{"compound": "Ge3 O4 Se2", "space_group": "P1", "method": "HSE", "remark": "doubtful: the cell and its end members may not have kept one structure", "GeO2–GeSe2 mixing energy (P3121 endmembers as reference) [meV/atom]": 78.91}
{"compound": "Ca2Al3Si4", "space_group": "P21", "system": "neutral Al-on-Ca antisite (18-fold site), 36-atom cell", "method": "r²SCAN-L", "electronic density of states near the Fermi level (within about 0.4 eV) [states/eV per atom]": 0.339}
{"compound": "CaAuCuGe2", "space_group": "I-4m2", "system": "(100) surface, 4.2 Å film", "method": "r²SCAN", "surface formation energy [J m-2]": 0.90}
{"compound": "Cu4 In4 S7 Se1", "space_group": "Imm2", "method": "GGA-PBEsol", "reflectance R at λ = 589 nm [%]": 27.37, "optical constant n at 589 nm": 2.915, "imaginary refractive index (589 nm)": 0.853, "optical constant n at 193 nm": 1.832, "imaginary refractive index (193 nm)": 1.748}
{"compound": "chalcopyrite CuGaSe2 (110)", "space_group": "I-42d", "system": "7.9 Å thick", "method": "GGA-PBEsol", "electron affinity (EA) [eV]": 4.07, "expt.": "CuGaSe2 (I-42d): electron affinity = 4 eV"}
{"compound": "A15 Ti3Ir", "system": "Cu substituting for Ti (Cu_Ti), sublattice concentration 1/24", "method": "r²SCAN", "electronic density of states near the Fermi level (within about 0.4 eV) [states/eV per atom]": 1.151}
{"compound": "Pd2 Sb1 Zr1", "space_group": "P6_3/mmc", "method": "HSE12s", "electronic density of states near the Fermi level (within about 0.4 eV) [states/eV per atom]": 0.438}
{"compound": "B1 Ba1 Li1 O3", "space_group": "P2_1/c", "system": "Mn substituting for Li (Mn_Li), sublattice concentration 1/4", "method": "PBE0-1/3", "remark": "doubtful", "calculated max. energy gap near E_F [eV]": 2.971}
{"compound": "O8 Sn3 Sr2", "space_group": "C2/m", "method": "r²SCAN", "average bond length from Sr to its 6 closest atoms [Å]": 2.541}
{"compound": "Nb1 Ti1 Zn4", "space_group": "F-43m", "method": "GGA-PBEsol", "electronic density of states near the Fermi level (within about 0.4 eV) [states/eV per atom]": 0.968}
{"compound": "Ca5 In2", "space_group": "C2/c", "system": "Hg substituting for In (Hg_In), sublattice concentration 1/8", "method": "r²SCAN+SOC", "electronic density of states near the Fermi level (within about 0.4 eV) [states/eV per atom]": 0.597}
{"compound": "Ga1 In2 N3", "space_group": "P31m", "system": "neutral In-on-Ga antisite (In_Ga), 36-atom simulation cell", "method": "HSE12s", "calculated max. energy gap near E_F [eV]": 1.330, "calculated ε(lowest unoccupied) − ε(highest occupied) [eV]": 1.330}